First-principles data

Within LDA on r2SCAN+rVV10 geometries, a free-standing (001) slab of monoclinic (P21/c) HfO2 with 6 cation layers (2 × 1 lateral supercell, no passivation, Dy_Hf ×2 and V_O ×1 per 53 Å² cell, dopants in the mid-slab layers) (remark: not checked against measurements) is found to have a solution energy (taking up bixbyite Dy2O3 and giving off monoclinic HfO2) of 0.775 eV per Dy and a magnitude of the change on doping in the vacuum-level step of 0.44 eV.
Within r2SCAN+rVV10, an unsupported 6-cation-layer slab model of the rutile (P42/mnm) TiO2 (110) surface (p(2×1), clean surfaces, 2 Dy on Ti sites plus 1 O vacancy per 38 Å², dopants one cation layer below the surface) (remark: not checked against measurements) is found to have a solution energy (taking up bixbyite Dy2O3 and giving off rutile TiO2) of 0.647 eV per Dy and a change on doping in the vacuum-level step (face near the dopants minus far face) of 0.26 eV.